Compound  Symmetry  Case  Method  Remark  Heat of formation [eV atom⁻¹]  experiment
NbHf3C4  Pm-3m  -  DFT (PBE)  -  -0.9  -
VNbCN  P3m1  -  SevenNet-l3i5 (machine-learned potential)  -  -0.7  -
HgBeS2  R3m  -  PET-OMat-S (machine-learned potential)  -  -0.4  -
V3Ta  Fm-3m  -  DFT-LDA  -  0.0  -
RuNbSi2  I-4m2  -  PET-OMat-S (machine-learned potential)  -  -0.3  -
MoNbSiC  P-6m2  -  SevenNet-0 (machine-learned potential)  -  -0.5  -
GaBP2  P3m1  -  SCAN  -  -0.2  -
AgScS2  P3m1  -  r2SCAN meta-GGA  -  -1.4  -
ordered AlP0.75As0.25  P-4m2  -  DFT (PBEsol)  -  -0.5  -
NaKTe  P4/nmm  -  PET-OMAD-S (machine-learned potential)  -  -1.0  -
SrCP2  R-3m  -  DFT (PBEsol)  -  0.0  -
BiLi6Sb  P4/mmm  1/1 SL  MS2  doubtful: it includes the strain energy of another functional's geometry  -0.6  -
Mg2CaP2  P-3m1  -  DFT-LDA  -  -1.0  -
Cu2LiP2  I4/mmm  -  r2SCAN meta-GGA  -  -0.4  -
MoTa2B6  R-3m  -  DFT (PBE)  -  -0.5  -
Ti2MoHfN4  I-4m2  -  PET-MAD-S 1.6 (machine-learned potential)  -  -1.5  -
LaCd2Ge2  P-3m1  -  WC  doubtful: it includes the strain energy of another functional's geometry  -0.4  -
Zr2HfN3  P-3m1  -  r2SCAN meta-GGA  -  -1.9  -
Zn2HgS3  P3m1  -  DFT (PBEsol)  -  -0.6  -
TiWAlC  P-6m2  -  revPBE  -  -0.5  -
VZr3  Fm-3m  -  SevenNet-0 (machine-learned potential)  -  0.2  -
ordered Hf0.25Ti0.75B2  P6/mmm  -  PET-OMAD-S (machine-learned potential)  -  -1.1  -
CaCl2  Fm-3m  -  revTPSS  -  -2.4  CaCl2 (Pnnm): formation enthalpy -795 kJ/mol, or -2.75 eV/atom (standard enthalpy, from Born-Haber cycle data)
RhAgO2  R-3m  -  SCAN  -  -0.7  -
Nb2CAs MAX phase  P63/mmc  -  PET-OMAD-S (machine-learned potential)  -  -0.7  -
PbTiSe3  P4mm  -  rSCAN  doubtful: it includes the strain energy of another functional's geometry  -0.9  -
AlRu2Ni  F-43m  -  DFT (PBEsol)  -  -0.1  -
NbMo2CN2  P-6m2  -  r2SCAN meta-GGA  -  -0.7  -
HfSiC2  P-4m2  -  DFT (PBE)  -  0.0  -
NbMo3N4  P-6m2  -  DFT (PBEsol)  -  -0.8  -
Ir6VNb  Fm-3m  -  DFT (PBE)  -  -0.5  -
Cu4I3Br  P-43m  -  DFT (PBEsol)  -  -0.3  -